Calculated properties

WC predicts that the (001) facet of zinc metasilicate [C2/m] (t_film = 22.1 Å) (remark: doubtful: it includes the strain energy of another functional's geometry) has an E_surf of 0.87 J m-2.

DFT (PBEsol) predicts that the (100) facet of ordered Ga0.8Al0.2P0.8As0.2 [Imm2] (t_film = 3.9 Å) has an E_surf of 0.69 J m-2.

PET-OMat-S (machine-learned potential) gives the (100) facet of FeCoB2 [Pmn21] (t_film = 9.0 Å) an E_surf of 2.98 J m-2.

PET-MAD-S 1.6 (machine-learned potential) gives the (11-20) facet of Pb3C2Ge [P3m1] (t_film = 7.8 Å) an E_surf of 0.67 J m-2.

DFT (r2SCAN) gives the (0001) surface of alpha-quartz GeO2 [P3221] (5.8 Å film) (remark: doubtful: it includes the strain energy of another functional's geometry) an E_surf of 1.86 J m-2.

DFT (PBE) gives the (010) facet of FeB-type YNi (t_film = 6.1 Å) an E_surf of 1.55 J m-2.

MACE-MPA-0 (machine-learned potential) predicts that the (100) facet of NbMo [P2/m] (t_film = 6.5 Å) has an E_surf of 2.86 J m-2.

PBE+D3(BJ) predicts that the (10-10) facet of NiAs-type SnCu (t_film = 7.1 Å) has an E_surf of 1.21 J m-2.